Compound	Space group	Case	Theory	ΔE_N (RPBE) [eV]
orthorhombic GaCoY	Pnma	(101)-oriented surface	RPBE	-0.91